Relaxed structures from a DFT study of Pt on Si's site at the Frank partial of vacancy type in Si (Fd-3m)

They can include metastable forms and reference structures, such as a clean host or a free molecule. Learned potentials proposed many of the starting structures, and made any amorphous part.

The defect in the dipole's cell (PtSi615), relaxed in r2SCAN:
616
Lattice="21.269 -20.057 -2.2998 19.0102 20.057 1.6686 0 0 15.3992" pbc="T T T"
Si 34.023 -6.043 -0.57
Si 34.023 -3.644 -0.583
Si 29.565 -3.147 -0.583
Si 36.258 -2.788 -0.599
Si 36.241 -0.394 -0.608
Si 31.85 -7.054 -0.539
Si 22.99 -13.384 -0.356
Si 23.023 -11.031 -0.362
Si 29.708 -10.597 -0.442
Si 25.251 -10.158 -0.391
Si 25.286 -7.799 -0.394
Si 20.74 -7.294 -0.356
Si 27.47 -6.793 -0.429
Si 20.737 -4.987 -0.354
Si 27.495 -4.417 -0.41
Si 22.942 -4.21 -0.361
Si 18.608 -1.135 -0.375
Si 18.423 -17.278 -0.325
Si 20.699 -16.525 -0.337
Si 20.733 -14.174 -0.334
Si 16.18 -13.317 -0.294
Si 16.197 -10.954 -0.29
Si 18.48 -10.338 -0.325
Si 18.499 -8.019 -0.335
Si 14.018 -6.879 -0.292
Si 14.037 -4.545 -0.331
Si 16.344 -4.168 -0.346
Si 22.796 -1.932 -0.3
Si 11.757 -9.712 -0.191
Si 11.727 -7.324 -0.161
Si 24.906 -1.08 -0.23
Si 24.783 1.186 -0.212
Si 7.355 -6.052 -0.082
Si 7.388 -3.634 -0.04
Si 9.659 -2.885 -0.045
Si 0.554 0.392 0.033
Si 27.031 1.439 -0.017
Si 2.806 -0.381 0.051
Si 7.307 0.439 0.134
Si 9.544 -0.348 0.244
Si 30.522 0.435 1.185
Si 32.872 -2.869 1.343
Si 13.184 -1.367 1.27
Si 32.8 -0.43 1.287
Si 39.679 -0.379 1.317
Si 37.426 0.394 1.302
Si 30.705 -6.327 1.387
Si 30.709 -3.898 1.355
Si 15.463 -1.138 1.426
Si 30.595 2.963 1.382
Si 32.877 3.671 1.381
Si 32.913 6.089 1.416
Si 26.363 -13.257 1.541
Si 26.391 -10.881 1.528
Si 28.57 -9.882 1.489
Si 28.601 -7.494 1.485
Si 24.141 -7.11 1.539
Si 26.348 -3.756 1.531
Si 15.437 1.127 1.524
Si 28.55 7.357 1.489
Si 28.519 9.745 1.52
Si 21.851 -17.287 1.585
Si 24.111 -16.49 1.575
Si 17.311 -14.123 1.623
Si 24.135 -14.127 1.566
Si 19.59 -13.42 1.596
Si 19.624 -11.078 1.595
Si 21.88 -10.305 1.567
Si 15.109 -10.091 1.643
Si 21.909 -7.968 1.563
Si 15.108 -7.746 1.628
Si 17.399 -7.239 1.592
Si 17.423 -4.941 1.579
Si 24.158 -4.771 1.553
Si 19.644 -4.224 1.573
Si 12.966 -3.654 1.593
Si 19.628 -1.919 1.556
Si 21.776 -1.147 1.611
Si 17.545 1.949 1.595
Si 23.952 4.188 1.641
Si 26.257 4.567 1.621
Si 26.263 6.904 1.603
Si 21.785 8.041 1.645
Si 21.797 10.359 1.647
Si 24.079 10.98 1.613
Si 24.091 13.342 1.626
Si 12.834 -10.64 1.717
Si 26.236 -1.421 1.663
Si 21.726 1.154 1.668
Si 23.873 1.916 1.746
Si 17.359 4.227 1.672
Si 12.771 4.419 1.737
Si 19.559 5.005 1.658
Si 19.546 7.312 1.67
Si 14.988 7.806 1.713
Si 15.018 10.166 1.72
Si 17.246 11.043 1.688
Si 17.273 13.396 1.691
Si 19.528 14.188 1.667
Si 19.554 16.538 1.679
Si 21.828 17.292 1.667
Si 8.411 -6.995 1.826
Si 10.656 -6.367 1.789
Si 10.661 -3.948 1.837
Pt 28.055 0.203 1.782
Si 12.798 6.796 1.756
Si 10.559 10.597 1.776
Si 3.97 -3.551 1.915
Si 6.242 -2.802 1.903
Si 3.987 2.8 1.95
Si 10.689 3.144 1.934
Si 6.224 3.66 1.939
Si 6.235 6.054 1.913
Si 8.414 7.055 1.881
Si 6.188 -0.388 2.033
Si 3.948 0.407 1.987
Si 10.563 0.678 2.225
Si 12.607 -0.119 3.137
Si 36.265 -2.79 3.244
Si 29.682 -0.774 3.203
Si 36.276 -0.395 3.209
Si 34.027 0.401 3.183
Si 31.852 -7.058 3.309
Si 34.027 -6.05 3.275
Si 34.032 -3.653 3.26
Si 29.615 -3.202 3.321
Si 34.011 2.821 3.291
Si 36.286 3.567 3.275
Si 29.708 -10.598 3.408
Si 27.469 -6.796 3.421
Si 27.504 -4.421 3.433
Si 16.463 -1.9 3.37
Si 14.226 1.583 3.443
Si 29.63 3.994 3.352
Si 29.622 6.407 3.395
Si 31.867 7.029 3.359
Si 18.426 -17.278 3.525
Si 20.701 -16.525 3.513
Si 20.734 -14.174 3.516
Si 22.99 -13.384 3.493
Si 23.024 -11.032 3.488
Si 18.481 -10.337 3.524
Si 25.251 -10.161 3.458
Si 18.501 -8.018 3.514
Si 25.286 -7.802 3.458
Si 20.743 -7.292 3.491
Si 20.741 -4.985 3.493
Si 14.037 -4.546 3.519
Si 16.344 -4.169 3.503
Si 22.946 -4.209 3.481
Si 22.824 -1.928 3.518
Si 18.608 -1.136 3.468
Si 18.556 1.164 3.522
Si 27.344 3.612 3.515
Si 25.176 7.772 3.531
Si 25.171 10.117 3.529
Si 27.443 10.673 3.462
Si 16.181 -13.32 3.556
Si 16.198 -10.957 3.56
Si 14.018 -6.879 3.558
Si 24.95 -1.108 3.57
Si 20.7 1.935 3.577
Si 13.973 3.867 3.636
Si 20.657 4.241 3.577
Si 16.161 4.82 3.607
Si 22.874 4.963 3.564
Si 16.156 7.147 3.629
Si 22.887 7.261 3.565
Si 18.382 7.996 3.6
Si 18.398 10.329 3.606
Si 20.652 11.1 3.577
Si 13.899 13.264 3.647
Si 20.676 13.439 3.586
Si 16.126 14.137 3.62
Si 22.954 14.143 3.559
Si 16.142 16.501 3.619
Si 18.4 17.3 3.606
Si 11.757 -9.712 3.659
Si 11.727 -7.324 3.689
Si 24.959 1.152 3.653
Si 27.277 1.257 3.734
Si 11.661 7.491 3.693
Si 11.697 9.88 3.693
Si 13.875 10.886 3.651
Si 7.355 -6.052 3.767
Si 7.387 -3.634 3.81
Si 9.658 -2.885 3.804
Si 9.554 6.322 3.804
Si 2.806 -0.38 3.9
Si 0.555 0.392 3.88
Si 7.36 2.875 3.867
Si 9.543 3.891 3.853
Si 7.305 0.439 3.984
Si 9.543 -0.348 4.093
Si 30.764 0.334 5.036
Si 13.184 -1.368 5.118
Si 32.985 -0.442 5.116
Si 37.428 0.394 5.147
Si 30.756 -3.935 5.23
Si 32.917 -2.879 5.197
Si 39.68 -0.379 5.164
Si 30.616 2.897 5.235
Si 32.88 3.655 5.235
Si 28.572 -9.882 5.34
Si 28.608 -7.493 5.335
Si 30.726 -6.35 5.254
Si 15.463 -1.138 5.273
Si 32.917 6.077 5.268
Si 28.554 7.357 5.34
Si 21.851 -17.287 5.436
Si 24.11 -16.49 5.425
Si 24.134 -14.127 5.416
Si 19.591 -13.422 5.446
Si 26.363 -13.257 5.391
Si 19.621 -11.083 5.445
Si 26.392 -10.881 5.379
Si 21.874 -10.314 5.417
Si 21.897 -7.982 5.414
Si 17.399 -7.238 5.441
Si 24.123 -7.136 5.39
Si 17.424 -4.94 5.427
Si 24.128 -4.809 5.403
Si 19.645 -4.223 5.419
Si 26.317 -3.861 5.383
Si 12.965 -3.654 5.442
Si 19.642 -1.917 5.391
Si 21.794 -1.149 5.438
Si 15.435 1.127 5.371
Si 17.544 1.949 5.439
Si 26.273 6.878 5.434
Si 28.519 9.744 5.371
Si 17.314 -14.123 5.473
Si 15.108 -10.092 5.492
Si 15.108 -7.747 5.477
Si 26.101 -1.568 5.532
Si 21.759 1.151 5.486
Si 17.359 4.227 5.52
Si 23.958 4.184 5.482
Si 26.265 4.529 5.451
Si 19.559 5.006 5.504
Si 19.545 7.313 5.518
Si 21.784 8.042 5.492
Si 21.796 10.36 5.495
Si 17.245 11.043 5.537
Si 24.078 10.981 5.46
Si 24.09 13.343 5.475
Si 17.272 13.396 5.54
Si 19.528 14.189 5.516
Si 19.554 16.539 5.526
Si 21.828 17.293 5.515
Si 12.834 -10.643 5.566
Si 10.655 -6.367 5.638
Si 23.917 1.909 5.559
Si 12.77 4.419 5.586
Si 12.797 6.797 5.604
Si 14.987 7.807 5.562
Si 15.017 10.167 5.569
Si 10.56 10.595 5.626
Si 8.41 -6.995 5.676
Si 10.66 -3.948 5.687
Si 8.413 7.054 5.731
Si 3.969 -3.549 5.764
Si 6.241 -2.801 5.752
Si 27.721 0.135 5.835
Si 3.946 0.407 5.837
Si 3.986 2.8 5.8
Si 10.688 3.144 5.784
Si 6.223 3.66 5.789
Si 6.234 6.054 5.763
Si 6.187 -0.388 5.884
Si 10.563 0.677 6.075
Si 29.706 -0.685 6.876
Si 12.607 -0.121 6.987
Si 34.035 -6.054 7.132
Si 34.05 -3.659 7.12
Si 29.592 -3.155 7.123
Si 36.279 -2.79 7.101
Si 36.316 -0.396 7.078
Si 34.088 0.404 7.051
Si 34.024 2.82 7.144
Si 36.293 3.57 7.127
Si 31.864 -7.071 7.172
Si 16.47 -1.899 7.213
Si 29.62 3.973 7.193
Si 29.623 6.394 7.24
Si 31.865 7.025 7.206
Si 22.991 -13.384 7.344
Si 23.023 -11.032 7.338
Si 29.709 -10.599 7.26
Si 25.252 -10.16 7.309
Si 25.286 -7.801 7.308
Si 20.735 -7.297 7.342
Si 27.476 -6.798 7.273
Si 20.731 -4.99 7.343
Si 27.508 -4.422 7.287
Si 22.931 -4.214 7.333
Si 18.616 -1.135 7.307
Si 14.222 1.583 7.289
Si 27.443 10.674 7.311
Si 18.428 -17.276 7.378
Si 20.703 -16.524 7.365
Si 20.735 -14.173 7.367
Si 16.179 -13.321 7.406
Si 16.196 -10.959 7.41
Si 18.477 -10.34 7.374
Si 18.496 -8.021 7.364
Si 14.019 -6.878 7.406
Si 14.038 -4.544 7.368
Si 16.345 -4.167 7.351
Si 22.767 -1.933 7.384
Si 24.874 -1.109 7.441
Si 18.57 1.165 7.355
Si 20.719 1.934 7.4
Si 27.316 3.678 7.401
Si 20.656 4.24 7.42
Si 22.872 4.96 7.406
Si 22.889 7.259 7.408
Si 25.179 7.762 7.366
Si 18.381 7.997 7.447
Si 25.172 10.111 7.369
Si 20.65 11.102 7.425
Si 20.675 13.441 7.434
Si 22.953 14.145 7.407
Si 11.758 -9.712 7.508
Si 11.728 -7.323 7.538
Si 24.849 1.156 7.537
Si 13.972 3.868 7.485
Si 16.161 4.82 7.455
Si 16.155 7.147 7.477
Si 11.662 7.49 7.544
Si 11.697 9.88 7.544
Si 18.397 10.33 7.455
Si 13.876 10.885 7.501
Si 13.901 13.263 7.497
Si 16.127 14.137 7.469
Si 16.145 16.501 7.468
Si 18.402 17.301 7.455
Si 7.354 -6.051 7.616
Si 7.387 -3.633 7.66
Si 9.658 -2.885 7.654
Si 0.551 0.393 7.732
Si 27.124 1.389 7.699
Si 7.36 2.875 7.717
Si 9.543 3.89 7.703
Si 9.555 6.322 7.654
Si 2.803 -0.381 7.75
Si 7.305 0.439 7.835
Si 9.543 -0.348 7.944
Si 30.72 0.362 8.84
Si 32.953 -0.428 8.942
Si 32.906 -2.867 9.036
Si 13.193 -1.367 8.968
Si 39.688 -0.379 9.026
Si 37.441 0.396 9.017
Si 30.717 -6.325 9.09
Si 30.729 -3.894 9.053
Si 15.474 -1.137 9.122
Si 30.609 2.908 9.085
Si 32.878 3.656 9.082
Si 32.915 6.076 9.116
Si 26.364 -13.257 9.242
Si 26.392 -10.88 9.229
Si 28.573 -9.881 9.191
Si 28.61 -7.492 9.187
Si 24.12 -7.137 9.239
Si 26.309 -3.86 9.229
Si 15.439 1.128 9.212
Si 28.551 7.355 9.186
Si 28.52 9.744 9.218
Si 21.851 -17.288 9.288
Si 24.111 -16.49 9.276
Si 17.31 -14.125 9.323
Si 24.135 -14.127 9.266
Si 19.588 -13.424 9.296
Si 19.618 -11.084 9.294
Si 21.872 -10.316 9.267
Si 15.105 -10.094 9.342
Si 21.894 -7.983 9.263
Si 15.105 -7.749 9.326
Si 17.395 -7.241 9.291
Si 17.419 -4.943 9.278
Si 24.121 -4.81 9.251
Si 19.637 -4.225 9.27
Si 12.967 -3.653 9.292
Si 19.612 -1.919 9.25
Si 21.753 -1.147 9.302
Si 21.698 1.153 9.35
Si 17.548 1.949 9.274
Si 23.94 4.195 9.335
Si 26.242 4.582 9.315
Si 19.557 5.006 9.349
Si 26.26 6.913 9.294
Si 21.782 8.043 9.336
Si 21.795 10.362 9.341
Si 24.077 10.982 9.302
Si 24.09 13.344 9.32
Si 12.832 -10.644 9.415
Si 26.066 -1.57 9.378
Si 23.836 1.924 9.434
Si 17.358 4.227 9.366
Si 12.772 4.418 9.437
Si 19.545 7.313 9.364
Si 14.988 7.806 9.413
Si 15.018 10.166 9.42
Si 17.246 11.043 9.387
Si 17.273 13.396 9.391
Si 19.528 14.188 9.366
Si 19.554 16.539 9.378
Si 21.828 17.292 9.366
Si 8.412 -6.993 9.524
Si 10.656 -6.365 9.488
Si 10.662 -3.946 9.536
Si 12.798 6.796 9.455
Si 10.565 10.586 9.483
Si 3.969 -3.552 9.615
Si 6.241 -2.801 9.603
Si 10.69 3.144 9.634
Si 6.223 3.659 9.639
Si 6.234 6.054 9.614
Si 8.413 7.053 9.582
Si 6.184 -0.388 9.734
Si 27.68 0.132 9.68
Si 3.942 0.407 9.689
Si 3.986 2.8 9.65
Si 10.569 0.677 9.925
Si 29.679 -0.671 10.701
Si 12.616 -0.118 10.835
Si 36.268 -2.788 10.949
Si 36.284 -0.394 10.929
Si 34.04 0.404 10.901
Si 31.855 -7.055 11.013
Si 34.029 -6.047 10.979
Si 34.036 -3.65 10.965
Si 29.578 -3.141 10.966
Si 34.013 2.821 10.995
Si 36.286 3.567 10.977
Si 29.609 3.979 11.042
Si 29.71 -10.598 11.11
Si 27.473 -6.793 11.121
Si 27.5 -4.415 11.136
Si 16.465 -1.9 11.073
Si 14.237 1.583 11.139
Si 29.618 6.399 11.089
Si 31.861 7.024 11.055
Si 18.422 -17.278 11.228
Si 20.699 -16.526 11.214
Si 20.732 -14.175 11.216
Si 22.989 -13.385 11.194
Si 23.022 -11.032 11.188
Si 18.476 -10.342 11.224
Si 25.251 -10.159 11.159
Si 18.494 -8.023 11.213
Si 25.285 -7.8 11.157
Si 20.733 -7.298 11.192
Si 20.728 -4.992 11.193
Si 14.037 -4.545 11.219
Si 16.344 -4.168 11.203
Si 22.927 -4.214 11.184
Si 22.747 -1.934 11.236
Si 18.61 -1.135 11.173
Si 18.533 1.164 11.21
Si 27.302 3.696 11.24
Si 25.167 7.791 11.22
Si 25.166 10.13 11.221
Si 27.442 10.676 11.159
Si 16.175 -13.323 11.255
Si 16.194 -10.96 11.259
Si 14.018 -6.879 11.257
Si 24.851 -1.108 11.29
Si 20.669 1.94 11.26
Si 13.975 3.866 11.335
Si 20.645 4.246 11.272
Si 16.164 4.818 11.306
Si 22.858 4.975 11.257
Si 16.158 7.146 11.328
Si 22.88 7.271 11.258
Si 18.384 7.994 11.298
Si 18.399 10.328 11.306
Si 20.652 11.099 11.276
Si 20.676 13.439 11.285
Si 16.13 14.136 11.323
Si 22.954 14.141 11.258
Si 16.15 16.5 11.324
Si 18.406 17.3 11.31
Si 11.757 -9.71 11.357
Si 11.728 -7.322 11.387
Si 24.818 1.158 11.378
Si 11.664 7.487 11.397
Si 11.701 9.875 11.4
Si 13.878 10.883 11.354
Si 13.905 13.261 11.353
Si 7.355 -6.052 11.467
Si 7.388 -3.634 11.509
Si 9.659 -2.885 11.503
Si 27.092 1.406 11.52
Si 9.555 6.321 11.505
Si 2.803 -0.381 11.606
Si 0.55 0.392 11.593
Si 7.36 2.875 11.567
Si 9.544 3.89 11.553
Si 7.307 0.439 11.683
Si 9.545 -0.348 11.792
Si 30.646 0.37 12.704
Si 13.186 -1.366 12.819
Si 32.897 -0.425 12.804
Si 30.711 -6.319 12.937
Si 30.718 -3.886 12.9
Si 32.891 -2.863 12.886
Si 39.666 -0.379 12.88
Si 37.405 0.393 12.873
Si 30.591 2.914 12.937
Si 32.865 3.655 12.932
Si 28.571 -9.879 13.039
Si 28.606 -7.488 13.036
Si 15.465 -1.138 12.976
Si 32.909 6.075 12.965
Si 28.545 7.362 13.033
Si 21.851 -17.287 13.136
Si 24.111 -16.489 13.125
Si 24.135 -14.126 13.116
Si 19.586 -13.424 13.145
Si 26.363 -13.256 13.091
Si 19.618 -11.084 13.144
Si 26.392 -10.879 13.079
Si 21.873 -10.315 13.117
Si 21.896 -7.981 13.112
Si 17.397 -7.24 13.142
Si 24.122 -7.133 13.088
Si 17.421 -4.942 13.129
Si 24.125 -4.804 13.099
Si 19.642 -4.224 13.123
Si 26.309 -3.844 13.082
Si 12.966 -3.653 13.142
Si 19.626 -1.919 13.111
Si 15.439 1.128 13.074
Si 17.548 1.949 13.145
Si 26.252 6.93 13.135
Si 28.518 9.748 13.067
Si 17.307 -14.126 13.172
Si 15.106 -10.093 13.192
Si 15.106 -7.748 13.177
Si 26.055 -1.552 13.219
Si 21.773 -1.144 13.171
Si 21.67 1.156 13.191
Si 17.358 4.227 13.221
Si 23.932 4.206 13.177
Si 26.231 4.605 13.152
Si 19.557 5.006 13.207
Si 19.546 7.313 13.219
Si 21.783 8.042 13.194
Si 21.796 10.36 13.195
Si 17.247 11.042 13.239
Si 24.077 10.983 13.161
Si 24.09 13.344 13.175
Si 17.274 13.395 13.243
Si 19.529 14.187 13.218
Si 19.555 16.538 13.231
Si 21.829 17.291 13.218
Si 12.831 -10.641 13.264
Si 10.656 -6.366 13.338
Si 23.796 1.938 13.261
Si 12.774 4.416 13.287
Si 12.8 6.793 13.307
Si 14.989 7.804 13.264
Si 15.019 10.165 13.272
Si 10.561 10.596 13.328
Si 8.411 -6.995 13.375
Si 10.661 -3.947 13.386
Si 8.414 7.054 13.431
Si 3.971 -3.551 13.466
Si 6.242 -2.802 13.453
Si 27.611 0.202 13.514
Si 3.95 0.407 13.538
Si 3.987 2.8 13.5
Si 10.69 3.143 13.483
Si 6.224 3.66 13.489
Si 6.235 6.054 13.464
Si 6.189 -0.389 13.583
Si 10.565 0.677 13.775
Si 29.566 -0.681 14.588
Si 12.609 -0.12 14.687
Si 33.973 0.4 14.778
Si 34.003 2.821 14.844
Si 36.28 3.565 14.825
Si 16.463 -1.899 14.922
Si 29.587 3.99 14.886
Si 29.611 6.406 14.936
Si 31.858 7.027 14.903
Si 14.227 1.582 14.993
Si 27.442 10.674 15.011
Si 18.556 1.165 15.075
Si 20.7 1.936 15.134
Si 27.278 3.709 15.064
Si 20.653 4.242 15.127
Si 22.869 4.964 15.117
Si 22.886 7.262 15.115
Si 25.174 7.775 15.081
Si 25.169 10.12 15.078
Si 20.653 11.1 15.128
Si 20.677 13.439 15.136
Si 22.954 14.142 15.11
Si 13.974 3.866 15.187
Si 16.163 4.818 15.158
Si 16.157 7.145 15.179
Si 11.663 7.49 15.243
Si 18.383 7.995 15.151
Si 11.698 9.88 15.245
Si 18.399 10.328 15.157
Si 13.875 10.887 15.203
Si 13.898 13.266 15.201
Si 16.125 14.138 15.172
Si 16.14 16.503 15.174
Si 18.399 17.3 15.16
Si 7.361 2.875 15.416
Si 9.544 3.891 15.402
Si 9.556 6.322 15.354
